compound; case; theory; remark; quadrupole coupling C_Q of ¹⁷O [MHz]
a-InGaZnO4 (low density, 5.24 g/cc); "O atom (bonded to 2 Ga and 1 Zn; 3.06 Å from the defect) at an O vacancy (charge +2; the missing O was bonded to 2 Ga and 1 Zn; nearest metals Zn at 2.8 Å, Ga at 3.0 Å, Ga at 3.1 Å, Ga at 3.1 Å and Zn at 3.1 Å)"; LAK on r²SCAN geometries; "such values missed their lab check; a learned potential made the glass; includes a lasting rearrangement of the glass"; 5.42